DFT results

Bi₂Sb₂Ga₂Te₉, nanosheet by PBEsol -> CBM depth below vacuum 4.26 eV
In4Te2SeS (R3m), I substituting for Te (site 2 of 2), 1 in 8 by v2-sregTM -> theoretical widest band gap in the vicinity of the Fermi level 0.523 eV, theoretical energy gap between occupied and unoccupied states 0.000 eV
Al₂CoRu₂ (I4/mmm) by PBEsol -> K0 200 GPa
CaMg5Ga2 (Immm), (100) surface, 10.1 Å film by HSE06 (remark: doubtful) -> density of states within about 0.2 eV of the Fermi energy 0.322 states/eV per atom